Computed values

Formula	System	Theory	Remark	Surface density of contacts between the film's O and the electrode's Pt [per nm²]	Shortest distance from a film oxygen atom to an electrode platinum atom [Å]	⟨d⟩ of O(film)–Pt(electrode) contacts [Å]	Surface density of contacts between the film's Hf and the electrode's Pt [per nm²]	Shortest distance from a film hafnium atom to an electrode platinum atom [Å]	⟨d⟩ of Hf(film)–Pt(electrode) contacts [Å]
shorted Hf0.5Zr0.5O2-based FeCAP (Pca21 phase, (111) orientation) with Pt(111) electrodes	6 cation planes thick, ordered alloy, fcc Pt strained to fit the film, abrupt single-domain model, polarization counted from cubic fluorite, with Ta in place of all the outermost cations and 1/2 O added for each outermost cation at its top interface, polarized away from the top interface, at the interface that the polarization points toward	r2SCAN+rVV10	not checked against measurements; an electrode reconstructed	6.6	2.07	2.18	15.5	2.83	3.33